First-principles data

compound; space group; functional; remark; enthalpy of mixing ΔH_mix with respect to pure I4/mmm indium and I4/mmm tin [meV per atom]
In₃Sn; No. 139; r2SCAN; doubtful: the cell and its end members may not have kept one structure; 3.945